- C on S's site beside a vacancy of S in the same plane in free-standing monolayer 2H-WS2: r2SCAN+rVV10 thermodynamically stable charge state with the Fermi level at mid-gap 0.00 e